PBEsol on r2SCAN+rVV10 geometries predicts that a Pca2_1 ZrO2 (100) slab in vacuum (12 cation layers) (polar axis c, bare) (remark: not checked against measurements) has an E_surf (mean of both faces) of 1.46 J/m2, a ΔE vs. bulk monoclinic (P21/c) of 248.0 meV per cation, an energy of the uncleaved crystal above the bulk monoclinic phase (space group P21/c) of 52.3 meV per cation and an absolute vacuum-level difference between the two surfaces of 0.00 eV.
r2SCAN on r2SCAN+rVV10 geometries gives a Pca2_1 HfO2 (010) slab in vacuum (5 cation layers) (polar axis c, bare) (remark: not checked against measurements; it may have no barrier to the lower form; only metastable) an E_surf (mean of both faces) of 2.12 J/m2, a ΔE vs. bulk monoclinic (P21/c) of 760.0 meV per cation and an absolute vacuum-level difference between the two surfaces of 0.06 eV.
r2SCAN on r2SCAN+rVV10 geometries gives an m-Hf0.5Zr0.5O2 (-101) slab in vacuum (P21/c, 8 cation layers) (Hf and Zr in alternate planes, with 1 × (O replaced by 2 F) on each face per 35 Å² cell) (remark: not checked against measurements) an E_surf (mean of both faces, relative to the crystal and free HF and H2O at 0 K) of 0.24 J/m2, a total energy referenced to the monoclinic (P21/c) bulk crystal and isolated HF and H2O at T = 0 K of 66.2 meV per cation, an E_sub per substitution of 2 F for one O on the pristine slab, using HF and producing H2O (negative when energetically favoured) of -2.811 eV and an absolute vacuum-level difference between the two surfaces of 0.00 eV.